DFT results

At the LC-ωPBE-D3(BJ)/SMD//B3LYP-D4 level, Al–N bond cleavage in Al(OH)2(H2O)-NHAl(OH)2(H2O) (a cluster model of AlN) by HF2⁻ in aqueous solution (3 extra explicit H2O, [etchant] = 1 M, incoming ligand coordinates to the metal first) (remark: this method missed its lab check; the change with temperature is unreliable; the metal has fewer neighbors than in many solids, so may react far more easily than its film; the metal may hold too few waters; ωB97M-V's barriers on metals are below measured ones; forms with a further bridge, which can be much lower, were left out) shows a log₁₀(k_TST/s⁻¹) per bond (80 °C, [etchant] = 1 M) of 6.1. According to PBE0-D3(BJ)/SMD//B3LYP-D4, Ge–Ge bond scission by OH⁻ in water for the germanium model cluster Ge(GeH3)(OH)2–GeH3 (3 additional explicit water molecules, 1 M etchant, associative mechanism) (remark: this method missed its lab check; the change with temperature is unreliable; ωB97M-V's barriers for Ge and SiGe are far above those from measured etch rates) has a log₁₀(k_TST/s⁻¹) per bond (80 °C, [etchant] = 1 M) of 0.5. According to DLPNO-CCSD(T)/CBS//B3LYP-D4 plus ωB97M-V/SMD solvation, Si-N bond scission by aqueous NH3 in SiF3-NHSiH3 (a model cluster for Si3N4) (3 additional explicit water molecules, 1 M etchant, associative mechanism) (remark: this method missed its lab check; the change with temperature is unreliable; ωB97M-V's Si-N barriers are far below those from measured etch rates) has a log₁₀(k_TST/s⁻¹) per bond (80 °C, [etchant] = 1 M) of 3.8. According to LC-ωPBE-D3(BJ)/SMD//B3LYP-D4, the aqueous cleavage of the Si-O bond of Si(CH3)3-OSi(OH)3 (a cluster model of a silylated oxide or low-k film) by water (helped by H2SO4) (3 further explicit waters, etchant at 1 mol/L, its parts already together, direct path with no adduct) (remark: this method missed its lab check; the change with temperature is unreliable) has a log₁₀(k_TST/s⁻¹) per bond (80 °C, [preassociated etchant] = 1 M) of -1.7 and a log₁₀(k_TST/s⁻¹) per bond (160 °C, [preassociated etchant] = 1 M) of -0.7. According to PBE0-D3(BJ)/SMD//B3LYP-D4, Si-Si oxidation in the Si(SiH3)2(OH)-SiH3 silicon cluster model by H2O2(aq) (2 extra explicit H2O, [etchant] = 1 M, multistep oxidation pathway) (remark: this method missed its lab check; the change with temperature is unreliable) has a log₁₀(k_TST/s⁻¹) per bond (80 °C, [etchant] = 1 M) of -2.9. At the LC-ωPBE-D3(BJ)/SMD//B3LYP-D4 level, the aqueous cleavage of the Si-C bond of Si(OH)3-CH=CH2 (a cluster model of a low-k film, as made or after a plasma) by OH⁻ (3 additional explicit water molecules, 1 M etchant, associative mechanism) (remark: this method missed its lab check; the change with temperature is unreliable; B3LYP-D4 and ωB97M-V disagree, so the saddle may be misplaced) shows a log₁₀(k_TST/s⁻¹) per bond (80 °C, [etchant] = 1 M) of -6.0. At the LC-ωPBE-D3(BJ)/SMD//B3LYP-D4 level, Cl⁻-mediated splitting of WO2(OH)-OWO2OH (WO3 model cluster) at its W–O bond under aqueous conditions (3 extra explicit H2O, [etchant] = 1 M, incoming ligand coordinates to the metal first) (remark: this method missed its lab check; the change with temperature is unreliable; the metal has fewer neighbors than in many solids, so may react far more easily than its film; the metal may hold too few waters; ωB97M-V's barriers on metals are below measured ones; forms with a further bridge, which can be much lower, were left out) shows a log₁₀(k_TST/s⁻¹) per bond (80 °C, [etchant] = 1 M) of 6.6. According to r2SCAN-D4/SMD//B3LYP-D4, the aqueous cleavage of the Si-C bond of SiF3-CH3 (a cluster model of a low-k organosilicate) by HF2⁻ (no further explicit waters, etchant at 1 mol/L, associative path) (remark: this method missed its lab check; the change with temperature is unreliable; with so few waters the separated reactants lie too high, so the etchant seems too reactive) has a log₁₀(k_TST/s⁻¹) per bond (80 °C, [etchant] = 1 M) of -1.8. At the PBE0-D3(BJ)/SMD//B3LYP-D4 level, OH⁻ attack in aqueous solution that breaks the Si–Si bond of Si(OH)F-Si on a (100)-type edge of a ten-atom silicon cage passivated with hydrogen (3 additional explicit water molecules, 1 M etchant, associative mechanism) (remark: this method missed its lab check; the change with temperature is unreliable) shows a log₁₀(k_TST/s⁻¹) per bond (80 °C, [etchant] = 1 M) of 2.7. According to ωB97M-V/C-PCM//B3LYP-D4, the aqueous cleavage of the Si-N bond of Si(OH)3-NH2 (a cluster model of silicon nitride) by water (helped by NH4⁺) (3 further explicit waters, etchant at 1 mol/L, associative path) (remark: this method missed its lab check; the change with temperature is unreliable; ωB97M-V's Si-N barriers are far below those from measured etch rates) has a log₁₀(k_TST/s⁻¹) per bond (80 °C, [etchant] = 1 M) of 5.0. According to r2SCAN-D4/SMD//B3LYP-D4, aqueous Si-O scission with H3PO4 as the etching species (Si(OSiH3)(OH)2-OH cluster for SiO2) (3 additional explicit water molecules, 1 M etchant, associative mechanism) (remark: this method missed its lab check; the change with temperature is unreliable) has a log₁₀(k_TST/s⁻¹) per bond (80 °C, [etchant] = 1 M) of 3.5 and a log₁₀(k_TST/s⁻¹) per bond (160 °C, [etchant] = 1 M) of 3.3. According to r2SCAN-D4/SMD//B3LYP-D4, the aqueous cleavage of the Ge-Si bond of GeH2(SiH3)-SiH3 (a cluster model of SiGe) by OH⁻ with N(CH3)4⁺ (3 further explicit waters, etchant at 1 mol/L, its parts already together, direct path with no adduct) (remark: this method missed its lab check; the change with temperature is unreliable; ωB97M-V's barriers for Ge and SiGe are far above those from measured etch rates) has a log₁₀(k_TST/s⁻¹) per bond (80 °C, [preassociated etchant] = 1 M) of -5.8. At the r2SCAN-D4/SMD//B3LYP-D4 level, the Si–Si oxidation reaction between the HO2⁻ anion and the Si(SiH3)2(OH)–SiH3 molecular cluster model of silicon in water (1 further explicit water, etchant at 1 mol/L, multistep oxidation) (remark: this method missed its lab check; the change with temperature is unreliable; with so few waters the separated reactants lie too high, so the etchant seems too reactive) shows a log₁₀(k_TST/s⁻¹) per bond (80 °C, [etchant] = 1 M) of 8.1. At the PBE0-D3(BJ)/SMD//B3LYP-D4 level, the aqueous cleavage of the Si-Si bond of Si(NH2)3-SiH3 (a cluster model of silicon-rich nitride) by HF (3 additional explicit water molecules, 1 M etchant, associative mechanism) (remark: this method missed its lab check; the change with temperature is unreliable; probably overstates the barrier, as another protonated group would leave first) shows a log₁₀(k_TST/s⁻¹) per bond (80 °C, [etchant] = 1 M) of 3.0. According to r2SCAN-D4/SMD//B3LYP-D4, the aqueous cleavage of the Ge-O bond of GeH2(GeH3)-OH (a cluster model of germanium) by H2O2 (keeping its O-O bond) (3 further explicit waters, etchant at 1 mol/L, associative path) (remark: this method missed its lab check; the change with temperature is unreliable) has a log₁₀(k_TST/s⁻¹) per bond (80 °C, [etchant] = 1 M) of -0.4. At the PBE0-D3(BJ)/SMD//B3LYP-D4 level, Mo-O bond breaking by H2O2(aq), without O-O scission, in MoO3 modeled as a MoO2(OH)-OMoO2OH cluster (3 extra explicit H2O, [etchant] = 1 M, incoming ligand coordinates to the metal first) (remark: this method missed its lab check; the change with temperature is unreliable; the metal has fewer neighbors than in many solids, so may react far more easily than its film; the metal may hold too few waters; ωB97M-V's barriers on metals are below measured ones; forms with a further bridge, which can be much lower, were left out) shows a log₁₀(k_TST/s⁻¹) per bond (80 °C, [etchant] = 1 M) of 5.6. At the ωB97M-V/C-PCM//B3LYP-D4 level, OH⁻-mediated Si–N bond breaking in the Si(NH2)2F-N(SiH3)2 cluster model of silicon nitride in water (3 additional explicit water molecules, 1 M etchant, associative mechanism) (remark: this method missed its lab check; the change with temperature is unreliable; probably overstates the barrier, as another protonated group would leave first; ωB97M-V's Si-N barriers are far below those from measured etch rates) shows a log₁₀(k_TST/s⁻¹) per bond (80 °C, [etchant] = 1 M) of 3.9. According to ωB97M-V/C-PCM//B3LYP-D4, Si–O bond cleavage in SiF3-OSi(OSiH3)3 (a cluster model of SiO2) by HF together with H3O⁺ in aqueous solution (with 3 extra water molecules treated explicitly, 1 mol L⁻¹ preassembled etchant, via an associative pathway) (remark: this method missed its lab check; the change with temperature is unreliable) has a log₁₀(k_TST/s⁻¹) per bond (80 °C, [preassociated etchant] = 1 M) of 1.2. According to LC-ωPBE-D3(BJ)/SMD//B3LYP-D4, the aqueous oxidation of the Si-H bond of Si(BH3⁻)(SiH3)(OH)-H (a cluster model of silicon with boron) by H2O2 (one-step oxidation, [etchant] = 1 M, 3 extra explicit H2O) (remark: this method missed its lab check; the change with temperature is unreliable; B3LYP-D4 and ωB97M-V disagree, so the saddle may be misplaced) has a log₁₀(k_TST/s⁻¹) per bond (80 °C, [etchant] = 1 M) of -13.1. At the ωB97M-V/C-PCM//B3LYP-D4 level, the aqueous cleavage of the Si-O bond of Si(OSi(OH)3)F2-OSi(OH)3 (a cluster model of SiO2) by HF (3 additional explicit water molecules, 1 M etchant, associative mechanism) (remark: this method missed its lab check; the change with temperature is unreliable) shows a log₁₀(k_TST/s⁻¹) per bond (80 °C, [etchant] = 1 M) of 5.0. According to r2SCAN-D4/SMD//B3LYP-D4, the aqueous cleavage of the Si-Si bond of SiH3-SiH3 (a cluster model of silicon) by HF with acetic acid (microsolvated by 3 additional H2O, c(preassociated etchant) = 1 mol/L, direct path without an adduct) (remark: this method missed its lab check; the change with temperature is unreliable) has a log₁₀(k_TST/s⁻¹) per bond (80 °C, [preassociated etchant] = 1 M) of -3.8. According to LC-ωPBE-D3(BJ)/SMD//B3LYP-D4, the aqueous cleavage of the Hf-O bond of Hf(OH)3-OHf(OH)3 (a cluster model of HfO2) by oxalic acid (3 extra explicit H2O, [etchant] = 1 M, incoming ligand coordinates to the metal first) (remark: this method missed its lab check; the change with temperature is unreliable; rough, as its top isn't a saddle; the metal has fewer neighbors than in many solids, so may react far more easily than its film; the metal may hold too few waters; ωB97M-V's barriers on metals are below measured ones; forms with a further bridge, which can be much lower, were left out) has a log₁₀(k_TST/s⁻¹) per bond (80 °C, [etchant] = 1 M) of 2.8. At the r2SCAN-D4/SMD//B3LYP-D4 level, the aqueous-phase oxidation of Ge(SiH3)2F-SiH3 (a model cluster for SiGe) with H2O2 at the Ge-Si bond (3 extra explicit H2O, [etchant] = 1 M, multistep oxidation pathway) (remark: this method missed its lab check; the change with temperature is unreliable; ωB97M-V's barriers for Ge and SiGe are far above those from measured etch rates) shows a log₁₀(k_TST/s⁻¹) per bond (80 °C, [etchant] = 1 M) of 0.2. According to r2SCAN-D4/SMD//B3LYP-D4, aqueous Si-O scission with HF as the etching species (Si(OSiH3)2Cl-OSiH3 cluster for SiO2) (3 additional explicit water molecules, 1 M etchant, associative mechanism) (remark: this method missed its lab check; the change with temperature is unreliable) has a log₁₀(k_TST/s⁻¹) per bond (80 °C, [etchant] = 1 M) of 3.3. According to ωB97M-V/C-PCM//B3LYP-D4, Ge–Si bond oxidation by peracetic acid in water (Ge(OH)2F–SiH3 cluster model of SiGe) (3 extra explicit H2O, [etchant] = 1 M, multistep oxidation pathway) (remark: this method missed its lab check; the change with temperature is unreliable; a lower path may exist; ωB97M-V's barriers for Ge and SiGe are far above those from measured etch rates) has a log₁₀(k_TST/s⁻¹) per bond (80 °C, [etchant] = 1 M) of -0.3. According to DLPNO-CCSD(T)/CBS//B3LYP-D4 plus ωB97M-V/SMD solvation, aqueous Si–Cl bond cleavage in SiH3-Cl by H2O with the assistance of HF (3 additional explicit water molecules, 1 M etchant, associative mechanism) (remark: this method missed its lab check; the change with temperature is unreliable) has a log₁₀(k_TST/s⁻¹) per bond (80 °C, [etchant] = 1 M) of 4.8. According to PBE0-D3(BJ)/SMD//B3LYP-D4, the aqueous oxidation of the Ge-Si bond of GeH(SiH3)2-SiH3 (a cluster model of SiGe) by HO2⁻ (3 further explicit waters, etchant at 1 mol/L, multistep oxidation) (remark: this method missed its lab check; the change with temperature is unreliable; ωB97M-V's barriers for Ge and SiGe are far above those from measured etch rates) has a log₁₀(k_TST/s⁻¹) per bond (80 °C, [etchant] = 1 M) of 4.6. At the ωB97M-V/C-PCM//B3LYP-D4 level, aqueous Hf-O scission with H2SO4 as the etching species (Hf(OH)3-OHf(OH)3 cluster for HfO2) (via initial addition of the incoming ligand to the metal, 1 M etchant as a preformed complex, 3 added explicit waters) (remark: this method missed its lab check; the change with temperature is unreliable; the metal has fewer neighbors than in many solids, so may react far more easily than its film; the metal may hold too few waters; ωB97M-V's barriers on metals are below measured ones; forms with a further bridge, which can be much lower, were left out) shows a log₁₀(k_TST/s⁻¹) per bond (80 °C, [preassociated etchant] = 1 M) of 0.5 and a log₁₀(k_TST/s⁻¹) per bond (160 °C, [preassociated etchant] = 1 M) of 2.8. At the DLPNO-CCSD(T)/CBS//B3LYP-D4 plus ωB97M-V/SMD solvation level, the aqueous Si-Si cleavage reaction between HF and the SiH2(OH)-SiH2SiH3 cluster model of silicon (3 additional explicit water molecules, 1 M etchant, associative mechanism) (remark: this method missed its lab check; the change with temperature is unreliable) shows a log₁₀(k_TST/s⁻¹) per bond (80 °C, [etchant] = 1 M) of -1.4. According to DLPNO-CCSD(T)/CBS//B3LYP-D4 plus ωB97M-V/SMD solvation, silicon–chlorine bond scission in SiH3-Cl on reaction with OH⁻ under aqueous conditions (microsolvated by 3 additional H2O, c(etchant) = 1 mol/L, direct path without an adduct) (remark: this method missed its lab check; the change with temperature is unreliable; rough, as its top isn't a saddle) has a log₁₀(k_TST/s⁻¹) per bond (80 °C, [etchant] = 1 M) of 6.7. At the LC-ωPBE-D3(BJ)/SMD//B3LYP-D4 level, H2F3⁻-mediated Si–N bond breaking in the Si(NH2)2F-NHSiH3 cluster model of silicon nitride in water (3 additional explicit water molecules, 1 M etchant, associative mechanism) (remark: this method missed its lab check; the change with temperature is unreliable; probably overstates the barrier, as another protonated group would leave first; ωB97M-V's Si-N barriers are far below those from measured etch rates) shows a log₁₀(k_TST/s⁻¹) per bond (80 °C, [etchant] = 1 M) of 5.5. At the r2SCAN-D4/SMD//B3LYP-D4 level, Si-N bond scission by aqueous NH3 in Si(NH2)3-NHSiH3 (a model cluster for Si3N4) (3 additional explicit water molecules, 1 M etchant, associative mechanism) (remark: this method missed its lab check; the change with temperature is unreliable; ωB97M-V's Si-N barriers are far below those from measured etch rates) shows a log₁₀(k_TST/s⁻¹) per bond (80 °C, [etchant] = 1 M) of -3.0.